DFT results

Ag6AsNO8 (P23) | DFT-PBE | volumetric mass density 6.316 g cm⁻³ | average nearest-neighbour interatomic distance 1.870 Å | lattice constant a 6.102 Å | average distance from As to its 4 nearest neighbors 1.742 Å | average distance from N to its 4 nearest neighbors 1.409 Å
Li2SnN2 (P-3m1), (10-11) surface, 7.5 Å film | MACE-MPA-0 (machine-learned potential) | surface formation energy 0.91 J/m2
Ba2TaSnO6 (barium tantalum tin oxide) (P4/mmm, No. 123), point defect Sb_Sn, 1 in 4 | DFT-PBE | lattice constant a 4.214 Å | unit-cell parameter c 8.613 Å | mean distance between the dopant and its 6 nearest neighbours 2.218 Å | lattice volume change on a per-atom basis 1.077 %
ordered Hf0.5Ti0.5Si (Pmn2_1, No. 31), (100) slab, 7.4 Å film | DFT-PBEsol | electron work function 3.84 eV